Simulation summary

[DFT (r2SCAN)] IrSi (iridium monosilicide) [Pnma], Sb impurity, rich limits set by the pure elements or spontaneous vacancies, ignoring other compounds (remark: this method missed its lab check; this route is in doubt): equilibrium activation energy of diffusion by Si vacancies, from its most stable site (Ir-rich) = 3.10 eV, equilibrium activation energy of diffusion by Si vacancies, from its most stable site (Si-rich) = 4.57 eV
[DFT (r2SCAN)] Ta2N (tantalum heminitride) [P-3m1], unsupported nanowire of diameter 0.58 nm with its axis along [2-1-10], made, 6 atoms per repeat, as Ta4N2: share of the bulk's bonds lost in the ideal cut (bonds of up to 2.61 Å) = 17 %, share of undercoordinated atoms in the ideal cut = 67 %